Simulation summary

| Compound | Space group | System | Functional | Remark | Result |
|---|---|---|---|---|---|
| o-Hf0.5Zr0.5O2(100)/a-SiO2 heterostructure | - | O atom (bonded to 1 Zr at 1.93 Å and 1 Hf at 1.94 Å with an angle of 126°; 2.5 Å from the defect's centre; 0.5 Å into the orthorhombic Hf0.5Zr0.5O2 from the interface) at an O vacancy (charge 0; 3.0 Å into the orthorhombic Hf0.5Zr0.5O2 from the interface) in a stack | r2SCAN ΔSCF on HSE06 geometries | atoms' shifts narrowly missed their lab check; one small model of the interface; the alloy is an ordered stand-in | core-level O 1s binding-energy shift (relative to the same atom without the defect) -0.07 eV |
| isolated Re atom on free-standing monolayer 1H-MoS2 with one ring bounded by three vacant S columns | - | adatom binding site, substrate supercell of 75 atoms | HSE06+rVV10 on r2SCAN+rVV10 geometries | - | highest filled level relative to the vacuum (on the atom's side) -5.87 eV; lowest empty level relative to the vacuum (on the atom's side) -4.92 eV |
| reaction Ir(Me-amd)(CO)2* → Ir(Me-amd)(CO)* + CO* on Ir(111) precovered with 5.6 CO per nm² | - | 1.61 nm² cell, Me-amd: N,N'-dimethylacetamidinate | harmonic transition-state theory on rev-vdW-DF2 | this method missed its lab check on clean surfaces' barriers; the barrier may be too high, as the path starts above the reactants' lowest state; may be too fast, as any rise to the separated fragments isn't counted | log10 of the forward rate constant in s⁻¹ (200 °C) 9.9; log10 of the forward rate constant in s⁻¹ (300 °C) 10.5; log10 of the forward rate constant in s⁻¹ (400 °C) 10.9; log10 of the reaction probability per collision from the gas (300 °C, if the layer doesn't block it) 0.0 |
| beta-Si3N4 | P63/m | Mg incorporated on the Si sublattice next to P incorporated on the Si sublattice (MgSi–PSi), charge +1, spin 1, about C1 symmetry, nucleus: Mg with 4 N at 1.91 to 1.98 Å, part of the defect, 1.98 Å from the atom with the most spin | HSE | - | quadrupole coupling eQVzz/h of ²⁵Mg 4.97 MHz; field-gradient asymmetry η 0.42; net spin on the atom (in its Voronoi cell) -0.002 electrons; net s spin on the atom (in its PAW sphere) -0.003 electrons; net p spin on the atom (in its PAW sphere) -0.003 electrons; net d spin on the atom (in its PAW sphere) 0.001 electrons |
| Ge DB (Ge_2Si back-bonded) near SiO2/relaxed Si0.25Ge0.75(001) | - | 0.5 Å into the Si0.25Ge0.75 from interface 2, total charge 0, reaction: Ge• + H2O → Ge-OH + H | RPBE | one path at one site in one model; the released atom ends up bonded, not free; an end point may not be fully relaxed; more than one step, with one saddle converged; the path dips below its end; not checked against measurements | reverse barrier 0.27 eV |
| non-crystalline In-Ga oxide of metal composition In:Ga = 1:1 | - | In atom (bonded to 5 O; 3.67 Å from the defect) at an O vacancy holding one H (charge +1; as H on metal; the missing O was bonded to 2 In and 1 Ga; nearest metals Ga at 1.7 Å, In at 2.2 Å, In at 2.3 Å, In at 3.6 Å and In at 3.7 Å) | r²SCAN | such values missed their lab check, which had only other elements; a learned potential made the glass | quadrupole coupling C_Q of ¹¹⁵In -187 MHz; field-gradient asymmetry η 0.81 |
| wurtzite GaN | - | Sc incorporated on the Ga sublattice next to the N self-interstitial (Sc(Ga)–N(i)), spin magnetic moments of 2 and 1 μB in charge states +1 and 0, respectively | r²SCAN | such energies were too low in their lab check | vertical emission energy if radiative (electron capture at charge +1) 0.39 eV; vertical photoionization energy (electron release from charge 0) 2.31 eV; vertical emission energy if radiative (hole capture at charge 0) 0.06 eV; vertical photoionization energy (hole release from charge +1) 1.98 eV |
| elementary step Si2H6* → SiH3SiH2* + H* on Mo3Si(110) (Si termination) with N(CH3)2 pre-adsorbed at 3.7 per nm² | - | A = 1.35 nm² | r2SCAN+rVV10//rev-vdW-DF2 | the same calculation in rev-vdW-DF2 missed its lab check on clean surfaces' barriers; the saddle has no imaginary mode on a rigid slab; the layer rearranges into a higher form than its reference, and a lower one may exist; the search may have missed a lower arrangement of the layer | energy of the transition state relative to the gas-phase reactant -1.57 eV; energy of the transition state less that on the clean surface, both relative to the gas -0.11 eV |